DFT results

rev-vdW-DF2 run on the reaction Ir(EtCp)(chd)* + O* → Ir(cyclo[C(CHCH3)CHCHCHCH])(chd)* + OH* on Ir(211) precovered with 7.7 O per nm², 1.82 nm² cell, chd: 1,3-cyclohexadiene (remark: this method missed its lab check on clean surfaces' barriers; an adsorbate's ring lies on the surface, and has nearly left its metal) finished: activation energy relative to the separately adsorbed reactants = 1.52 eV